Computed values

When the (In_Hf–Zr_Hf) defect complex in monoclinic HfO2 [P2_1/c, no. 14] (charge 0, spin 1/2, about C1 symmetry, nucleus: Zr with 7 O at 2.02 to 2.27 Å, part of the defect, 3.87 Å from the atom with the most spin) is calculated with DD-PBE0 on HSE06 geometries, the ⁹¹Zr quadrupole coupling constant CQ is -27.5 MHz and the site spin magnetisation (Voronoi-cell integration) is -0.001 electrons.

We ran LAK on r2SCAN geometries on an O atom (bonded to 1 In and 3 Zn at 1.94 to 2.10 Å) in a-In-Zn-O (cation ratio In:Zn = 1:3) (quenched structure 5, no defects) (remark: such values missed their lab check; a learned potential made the glass) and found that its ¹⁷O C_Q is 1.09 MHz.